Simulation summary

| Compound | Symmetry | Case | Theory | Remark | Result |
|---|---|---|---|---|---|
| amorphous Si3N4 with 4.3 F and 4.3 NH per nm² | - | surface Si atom (bonded to 4 N, and to N of the adsorbate; 1.5 Å below the adsorbate-free surface's top heavy atom) beside intact adsorbed aniline, coverage 0.86 per nm² | r2SCAN on r2SCAN+rVV10 geometries | one small patch, and a learned potential made the glass; the surface is metastable, as it has a lower form | Bader effective charge of silicon in the ground state 3.05 e; Bader charge of Si with the core hole (hole charge included) 2.83 e |
| SiBCN (amorphous, 8 at% H, model formula Si$_{28}$B$_{24}$N$_{54}$C$_{8}$H$_{10}$) | - | reaction B-N + CH3OH → B-OCH3 + H-N of one molecule with one B-N bond, attack on B bonded to 2 N and 1 C at one representative 1.51 Å bond, displacing N bonded to 1 B and 2 Si at 124° and 140° to the breaking bond | r2SCAN on r2SCAN+rVV10 geometries | barely checked against measurements; the glass is a bond-switching model; this glass's gap and easiest reactions may be those of defects; probably about 0.2 eV too low, to judge by coupled cluster on molecules; the attacked bond doesn't fully break | transition-state energy relative to the gas-phase molecule and pristine glass 2.52 eV; E$_{a}$ (from the molecule's lowest state next to the bond) 2.77 eV |
| amorphous phase of GeS$_{2}$ | - | reaction Ge-S + H2 → Ge-H + H-S of one molecule with one Ge-S bond, attack on Ge bonded to 4 S, cleaving one typical 2.22 Å bond to S that bridges 2 Ge at 106° | transition-state theory on r2SCAN+rVV10 | not checked against measurements; a learned potential made the glass; no tunnelling or back reaction | log₁₀ A (pre-exponential factor A in s⁻¹, with zero-point correction, 900 °C) 10.4 |
| cubic AsGa | - | $\mathrm{Ga_{As}}$-$\mathrm{Ga_{As}}$ pair, charge +1, spin 1/2, about Cs symmetry, nucleus: As with 4 Ga at 2.44 to 2.47 Å, 4.18 Å from the atom with the most spin, mean of 2 alike | r2SCAN on HSE06 geometries | the ground state is unsure | ⁷⁵As NQCC 15.9 MHz; N↑ − N↓ in the atom's Voronoi cell 0.049 electrons |
| a 5-atom Sb cluster on bare InP(110) | - | lowest form found, unreacted with the surface | PBEsol | the same calculation in r2SCAN+rVV10 missed its lab check | binding energy per atom relative to isolated adatoms (positive = bound) 0.77 eV; energy to remove one atom from the cluster as an isolated adatom 0.56 eV; binding energy per atom relative to free atoms (positive = bound) 3.02 eV; binding energy relative to separate adsorbed clusters of 3 and 2 atoms (positive if bound) 1.35 eV |
| IrAl | Pm-3m | 0.2 at.% excess Ir | PBEsol + transition-state theory with r2SCAN vibrations | the same calculation in r2SCAN missed its lab check on diffusion in compounds; pairs of vacancies form at almost no cost in this crystal; a lower path may exist | -d ln D/d(1/k$_{BT}$) at 300 °C, D being the net-transport (not tracer) diffusivity of Al 2.44 eV; log10 of the mass-transport (non-tracer) diffusion coefficient of Al in cm²/s at 100 °C -35.9; log10 of the mass-transport (non-tracer) diffusion coefficient of Al in cm²/s at 300 °C -24.4; log10 of the mass-transport (non-tracer) diffusion coefficient of Al in cm²/s at 400 °C -21.2; Arrhenius prefactor of the net-transport (non-tracer) diffusivity of Al 0.001 cm²/s |
| a-InGaZnO$_{4}$ (cooling rate 3 K/ps) | - | Ga atom (bonded to 4 O; 3.30 Å from the defect) at an O vacancy (charge 0; the missing O was bonded to 1 In, 1 Ga and 1 Zn; nearest metals Zn at 1.5 Å, In at 1.6 Å, Ga at 2.6 Å, Ga at 3.3 Å and In at 3.7 Å) | LAK on r2SCAN geometries | such values missed their lab check; a learned potential made the glass | NQCC C_Q for Ga-71 23.8 MHz |
| MgO | Fm-3m | Pd on Mg's site, charge -1, spin 1/2, about D4h symmetry, nucleus: Pd with 6 O at 2.24 to 2.38 Å, part of the defect and with the most spin | r2SCAN on HSE06 geometries | transition-metal guests' couplings missed their lab check; the orbital term is left out, and may be large | ¹⁰⁵Pd isotropic hyperfine parameter a 138 MHz; ¹⁰⁵Pd axial hyperfine constant b (with A∥ = a + 2b) 42.5 MHz |
| wurtzite OZn | No. 186 | point defect $\mathrm{S_{O}}$, charge +1, spin 1/2, about C1 symmetry, nucleus: Zn with 3 O at 1.93 to 1.94 Å and 1 S at 2.28 Å, 2.28 Å from the atom with the most spin, the lower in isotropic coupling's size of 2 such | DD-PBE0 on HSE06 geometries | this charge is never the stable one; not fully relaxed; probably depends on the cell's size; sensitive to the k-mesh; the isotropic part lacks core polarization | ⁶⁷Zn Fermi contact parameter a -23.1 MHz; b(⁶⁷Zn) (hyperfine convention A∥ = a + 2b) 3.83 MHz |
| reactant complex of the gas-phase reaction Mo((CH3)3CN)2(N(CH3)2)2 + SiH3OH → Mo((CH3)3CNH)((CH3)3CN)(N(CH3)2)2(OSiH3) | - | singlet; second reactant: a molecular model of a lone silanol, in its smallest model; surface modeled: silica | PBE0-D3(BJ)//ωB97X-D3(BJ) | not checked against measurements | enthalpy relative to the separated reactants at 298 K -38.8 kJ/mol |
| wurtzite GaN | No. 186 | $\mathrm{Cd_{Ga}}$-$\mathrm{Cd_{Ga}}$ pair, charge -1, spin 1/2, about Cs symmetry, nucleus: Ga with 4 N at 1.90 to 1.96 Å, 3.09 Å from the atom with the most spin | HSE06 | the isotropic part lacks core polarization | gallium-69 contact hyperfine constant -13.3 MHz; axial hyperfine coupling constant b of ⁶⁹Ga (with A∥ = a + 2b) -0.34 MHz |
| Mn at the Ir/SiO$_{2}$ coincidence phase boundary, (111) plane of Ir against the O-terminated (0001) plane of α-quartz SiO$_{2}$ | - | 1 solute per 0.83 nm², 13:4 surface unit cell match, twist angle 13.9°, SiO$_{2}$ strain -0.4% and -0.4% | RPBE | not checked against measurements; an idealized interface, with no sites tried inside the SiO2; the partner has distorted | solute segregation energy to the lowest-energy site from a substitutional site in bulk Ir (negative if bound) -1.22 eV |